Formula & Case & Method & Remark & Result \\
\hline
O$_{3}$ on clean TaC(100) & coverage 0.78 per nm², intact & r2SCAN+rVV10 & this method missed its lab check; at best metastable, as a reacted form is lower in r2SCAN+rVV10 & adsorption energy (negative if bound) -4.82 eV \\
clean (1$\bar{1}$02) facet of α-phase Al$_{2}$O$_{3}$ & ordered monolayer of the phosphonic acid C18H39O3P (R-PO(OH)2 → RPO3H* + H*, R = octadecyl, H* on a surface anion), 2.74 molecules per nm², 2 per cell & BEEF-vdW on rev-vdW-DF2 geometries & this kind of calculation missed its lab check; such changes were mostly too negative; protons moved, so the layer isn't quite the equation's product & vacuum level shift ΔE$_{vac}$ on coating, excluding band bending -0.22 eV \\
bare CoSi2(111), ending in a Si-Co-Si trilayer & ordered monolayer of the thiol C18H38S (R-SH → RS* + ½ H2, R = octadecyl), 3.28 molecules per nm², 2 per cell & rev-vdW-DF2 & not checked against measurements & monolayer formation energy per molecule from the uncoated substrate and the vapor (negative values favorable) -2.92 eV; energy change per unit area on reaction of the gas with the uncoated surface (negative if energy is released) -9.6 eV/nm²; work function of the bare surface 5.32 eV \\
fully H-terminated diamond(111) surface (one H atop every outermost C) & reaction C-H* + ZnEt2 → C-ZnEt* + C2H6 (ligand exchange on a hydrogen-ended surface), 0.88 nm² cell & transition-state theory on HSE06-D3(BJ)//r2SCAN+rVV10 & not checked against measurements & log10 k (s⁻¹) for barrier crossing from the adsorbed state, 300 °C -11.0; log10 k (s⁻¹) for barrier crossing from the adsorbed state, 400 °C -7.5 \\
hydroxylated MgO(111), with 13.1 bridging OH per nm² & recoil ejection of OH from the surface, kick along the outward normal to the group OH as a whole, which has 3 O-Mg bonds to the surface and whose O lies 0.96 Å below the highest atom, 0.91 nm² cell at 0 K & r2SCAN & on a coarse k-mesh that may miss the band edges & computed initial band gap of the slab (before the kick) 3.22 eV \\
clean Rh(111) & O atom (bonded to C and Ti, and to Rh of the surface; one of 3 alike) of intact adsorbed Ti(OMe)4, coverage 1.01 per nm² & RPBE ΔSCF on r2SCAN+rVV10 geometries & not checked against measurements & core-level O 1s binding-energy shift (relative to O bonded to C and Ti in gaseous Ti(OMe)4, after adding the adsorbate-free surface's work function) -1.01 eV \\
splitting of chemisorbed SiHBr$_{2}$ into adsorbed SiHBr and a bromine adatom on Si-terminated WSi$_{2}$(112) with the tetragonal structure & - & harmonic transition-state theory on rev-vdW-DF2 & this method missed its lab check on barriers; the surface itself rearranges; no saddle, as the path falls straight to the products & log10 k$_{b}$ (s⁻¹ per site, unit coverages) at 300 °C 7.0 \\
transition state of the gas-phase abstraction ScCp2Cl + SiCl3 → ScCp2 + SiCl4 & doublet path & ωB97X-D3(BJ) & - & net spin population (α − β) on the first reactant moiety 0.44 \\
unsupported 6-cation-layer (010) slab cleaved from ferroelectric o-Hf$_{0.5}$Zr$_{0.5}$O$_{2}$ (Pca21) & polar axis c, Hf and Zr in alternate planes, with 2 × (O added as a peroxide) on each face per 27 Å² cell & r2SCAN+rVV10 & not checked against measurements & absolute value of the vacuum-level discontinuity across the film 1.17 eV \\
amorphous In-Ga-Zn oxide (In:Ga:Zn = 3:2:1) & Zn atom (with a share of the trapped electrons; neighbours O at 1.94, 2.04 and 2.21 Å; nearest metal Ga at 2.51 Å; 1.56 Å from the defect) at an O vacancy (charge 0; the missing O was bonded to 1 Ga and 3 Zn; nearest metals Zn at 1.6 Å, Ga at 1.7 Å, Zn at 2.3 Å, Zn at 2.5 Å and In at 3.2 Å) & r2SCAN & not checked against measurements; a learned potential made the glass; with the core hole its sign may differ & initial-state Zn 1s core-level binding energy shift relative to the Zn average in the defect-free film 0.61 eV; initial-state chemical shift of the Zn 1s XPS binding energy from the same atom's defect-free value 1.11 eV \\
γ-polytype InSe (R3m) where Zn occupies 6.25% of the In sites, dopant density 1.1 × 10²¹ cm⁻³ & bulk layered crystal, periodic array of neutral dopants, site beside 3 Se and 1 In (in its layer's lower half, along z), at the undoped r2SCAN+rVV10 lattice, site symmetry 3m, no spin-orbit coupling & TASK on r2SCAN+rVV10 geometries & the same calculation in HSE06 missed its lab check; another form is close in energy, and other methods may prefer it & absorption-edge blueshift of the pristine host in the rigid-band approximation (RBA) at equivalent hole doping 0.894 eV; rigid-band optical mass of the undoped host at the same hole density 0.694 m_e; unscreened Drude plasma frequency of the pure host with equivalent rigid-band hole doping 1.45 eV \\
(101)-oriented α-cristobalite SiO$_{2}$ with a single-silanol surface concentration of 4.9 × 10¹⁴ cm⁻² & surface O atom (bonded to Si, and to La of the adsorbate; level with the adsorbate-free surface's top heavy atom) beside the adsorbed product of the step O-La(C5H5)2* + O3 → O-La(C5H5)(C5H5O3)* (earlier: LaCp3 binds at O-H and loses Cp as CpH), coverage 0.61 per nm² & HSE06 ΔSCF on r2SCAN+rVV10 geometries & its lab check passed, but had no case like this; the product may have lower forms & E$_{B}$(O 1s) (adsorbate-free surface E$_{vac}$ = 0, calibrated to one experimental line) 535.62 eV; E$_{B}$(O 1s) − E$_{B}$(substrate O 1s) -2.33 eV \\
CdTe (F-43m) with I on 1.56% of the Te sites (2.3×10²⁰ cm⁻³) & periodic array of neutral dopants, at the undoped r2SCAN+rVV10 lattice, no spin-orbit coupling & LAK on r2SCAN geometries & not checked against measurements & Fermi energy referenced to the CBM (RBA, dopant-free host, same electron density) 0.747 eV; rigid-band DOS at E$_{F}$ of the host at the same n-type carrier concentration 7.1e+20 per eV per cm³ \\
rhombohedral yttrium oxyfluoride & Fe$_{Y}$ & DD-RSH-CAM & - & d$_{NN}$(Fe–O) at q = +3 1.94 Å; Fe displacement from the ideal lattice site, charge state +3 0.02 Å; d$_{NN}$(Fe–O) at q = +2 1.87 Å; Fe displacement from the ideal lattice site, charge state +2 0.23 Å; d$_{NN}$(Fe–O) at q = +1 1.92 Å; Fe displacement from the ideal lattice site, charge state +1 0.05 Å \\
m-hafnia & Lu$_{Hf}$-Sc$_{Hf}$ associate, charge -1, spin 1/2, about C1 symmetry, nucleus: Sc with 7 O at 2.06 to 2.25 Å, part of the defect, 2.1 Å from the atom with the most spin & PBEsol on HSE06 geometries & not checked against measurements; this charge is never the stable one; the sign means little, as η is near 1 & C$_{Q}$(⁴⁵Sc) -6.82 MHz \\
a shorted capacitor of polar (Pca21) Hf0.5Zr0.5O2 (001) between Ta(001) electrodes & 8 cation planes thick, ordered alloy, bcc Ta strained to fit the film, abrupt single-domain model, polarization counted from cubic fluorite & TASK on r2SCAN+rVV10 geometries & not checked against measurements & out-of-plane E-field in the film (negative if depolarizing) -2.0 MV/cm \\
(111) facet of Y$_{2}$O$_{3}$ in the bixbyite structure, hydroxylated to 3.1 bridging OH per nm² & C atom (in CH3O3S; bonded to 3 H and S) of the adsorbed product of the step OH* + MeSO3H → O3SMe* + H2O, coverage 0.52 per nm² & PBEsol ΔSCF on r2SCAN+rVV10 geometries & not checked against measurements; the product may have lower forms & C 1s BE shift relative to C coordinated to 3 H and one S in methanesulfonic acid (MSA) vapor -1.37 eV \\
amorphous In-Ga-Zn oxide (In:Ga:Zn = 10:1:1) & O atom (bonded to 3 In; to 4 In without the defect; 3.42 Å from the defect) at interstitial H (charge +1; as a hydroxyl; nearest metals In at 2.7 Å, In at 2.7 Å, In at 2.9 Å, Zn at 3.1 Å and In at 3.1 Å) & r2SCAN & such values missed their lab check; a learned potential made the glass & C_Q(¹⁷O) 5.49 MHz; EFG tensor asymmetry 0.69 \\
gaseous SbH2(NEt2) & name: (diethylamido)dihydridoantimony & G0W0@ωB97X-D3(BJ)//ωB97X-D3(BJ) & not checked against measurements & binding energy of occupied level 14, counted from the highest, with levels of like energy grouped 20.6 eV; binding energy of occupied level 15, counted from the highest, with levels of like energy grouped 22.9 eV; binding energy of occupied level 16, counted from the highest, with levels of like energy grouped 24.3 eV; binding energy of occupied level 17, counted from the highest, with levels of like energy grouped 27.5 eV \\
amorphous Ga$_{2}$O$_{3}$ containing an O_i defect & at a site where it rests at charge 0 as a peroxide ion, with O bonded to Ga at 1.93 Å, Ga at 1.95 Å, and O bonded to Ga at 1.93 Å, Fermi level at the conduction band minimum, against ½O2 & r2SCAN & a learned potential made the glass; not checked against measurements, and a related check on crystals missed; one site in one model; includes a lasting rearrangement of the glass & E$_{f}$ (q = -2) -1.82 eV \\
missing As atom near the Al$_{2}$O$_{3}$/GaAs(001) interface, As-terminated on the GaAs side & 9.4 Å into the GaAs from interface 1, the upper As-terminated (001) face of GaAs against Al2O3, at a site bonded to 4 Ga & r2SCAN & one site in one model; the defect moves or rebonds away from this site; not converged with the cell's size; the same calculation in HSE06 missed its lab check & trap energy E$_{T}$ − E$_{V}$ for the -1/-3 transition, with respect to the GaAs valence band 0.64 eV \\
pristine TiN(100) & intact adsorbed SO2, coverage 0.86 per nm² & r2SCAN on r2SCAN+rVV10 geometries & - & work function of the adsorbate-covered surface 3.68 eV \\
aqueous-phase silicon–nitrogen bond scission by two HF in silicon nitride modeled as the Si(OH)$_{2}$F-NHSiH$_{3}$ cluster & 3 further explicit waters, etchant at 1 mol/L, its parts already together, associative path & DLPNO-CCSD(T)/CBS//B3LYP-D4 plus ωB97M-V/SMD solvation & this method missed its lab check & ΔG$_{RC}$ relative to isolated reactants (T = 25 °C) 22.7 kJ mol⁻¹; activation free energy from the separated reactants to the first transition state (Si–F bond formation) at 25 °C 45.6 kJ mol⁻¹; Gibbs free energy of the intermediate (adduct) relative to the separated reactants at 25 °C -12.8 kJ mol⁻¹; Gibbs energy at 25 °C of the second transition state, where the silicon–nitrogen bond breaks, referenced to infinitely separated reactants -3.6 kJ mol⁻¹; ΔG$_{PC}$ relative to isolated reactants (T = 25 °C) -66.2 kJ mol⁻¹ \\
amorphous In-Ga oxide (In:Ga = 1:5) & O atom (bonded to 3 Ga; 3.86 Å from the defect) at interstitial H (charge +1; as a hydroxyl; nearest metals Ga at 2.5 Å, In at 2.6 Å, Ga at 2.6 Å, Ga at 2.7 Å and In at 2.8 Å) & LAK on r2SCAN geometries & such values missed their lab check; a learned potential made the glass & C_Q(¹⁷O) 5.70 MHz \\